First-principles data

forsterite (Mg2SiO4) (ion: Mg, by: vacancy, directions: 1) was studied in r²SCAN (on a learned potential's structures, which DFT didn't relax again where its forces were small, with any size correction from that potential's own relaxations) (remark: here with no correction for the supercell's size), where its Mg vacancy migration barrier along the lowest-energy path equals 0.92 eV.